[HSE06 on r2SCAN geometries] amorphous Ga-Zn oxide (Ga:Zn = 1:1), O atom (bonded to 3 Ga; 3.58 Å from the defect) at interstitial H (charge +1; as a hydroxyl; nearest metals Ga at 2.4 Å, Ga at 2.4 Å, Ga at 2.9 Å, Ga at 3.1 Å and Ga at 3.7 Å) (remark: such values missed their lab check; a learned potential made the glass): quadrupole coupling C_Q of ¹⁷O = 5.70 MHz
[PBE0-D3(BJ)/SMD//B3LYP-D4 with 12 explicit outer waters] acid dissociation [Ru(NH3)5(H2O)]²⁺ ⇌ [Ru(NH3)5(OH)]⁺ + H⁺ in water (remark: the same calculation in ωB97M-V/SMD missed its lab check; the method's mean absolute error on like measurements is 2.2 log units): pKa at 25 °C = 7.5
[RPBE on rescaled r2SCAN geometries] IrAl (Pm-3m, no. 221), isolated 0.75 nm thick (100) slab, 5-atomic-layer slab, Al termination on both surfaces, 300 K, current ∥ [011] (remark: not checked against measurements): ballistic conductance per width (Fermi level shifted by -0.2 eV) = 4.65 G₀/nm, ballistic conductance per width (Fermi level shifted by -0.1 eV) = 4.46 G₀/nm, ballistic conductance per width (Fermi level shifted by +0.1 eV) = 4.92 G₀/nm, ballistic conductance per width (Fermi level shifted by +0.2 eV) = 6.54 G₀/nm
[TASK on r2SCAN geometries] 3C-SiC:N (F-43m, 0.926% of Si sites, [N] = 4.5×10²⁰ cm⁻³), regular array of uncharged dopant atoms, r2SCAN-optimized cell of the undoped host, site point group 3m, spin-orbit effects omitted (remark: not checked against measurements): calculated band gap of the undoped host = 1.990 eV
[ωB97M-V//ωB97X-D3(BJ)] SiCl(NH2)2⁺ → Cl⁺ + Si(NH2)2 in the gas phase (remark: not checked against measurements): dissociation energy at 0 K = 9.57 eV
[ωB97M-V//r2SCAN+rVV10] clean monoclinic HfO2(-111) surface, etch step *Hf + *OH + HCl(g) → *Hf-Cl + H2O(g) (HCl turning OH into H2O; once the site has reacted with 1 HCl), 1.31 nm² supercell (remark: not checked against measurements): adsorption energy before reaction (negative if bound) = -0.42 eV, reaction energy (from the separated reactants to the adsorbed products, before desorption) = -0.79 eV
[scalar-relativistic CCSD(T)] isolated neutral Si–Cl atom pair, ΔE = E_pair − ΣE_atom, lowest electronic state identified (remark: not checked against measurements): interaction energy (0.9 Å apart) = 101.8 eV, interaction energy (1 Å apart) = 68.67 eV, interaction energy (1.1 Å apart) = 44.40 eV, interaction energy (1.2 Å apart) = 27.12 eV, interaction energy (1.3 Å apart) = 15.40 eV, interaction energy (1.4 Å apart) = 7.686 eV
[r2SCAN+SOC + Boltzmann transport with a constant mean free path] MoZn7 (Fm-3m), r2SCAN structure (remark: not checked against measurements): transverse orbital magnetoresistance Δρ/ρ (averaged over three axes, with field times mean free path at 100 T nm) = 1.1 %, transverse orbital magnetoresistance Δρ/ρ (averaged over three axes, with field times mean free path at 1000 T nm) = 39 %, longitudinal orbital magnetoresistance Δρ/ρ (averaged over three axes, with field times mean free path at 100 T nm) = 0.32 %, longitudinal orbital magnetoresistance Δρ/ρ (averaged over three axes, with field times mean free path at 1000 T nm) = 7.3 %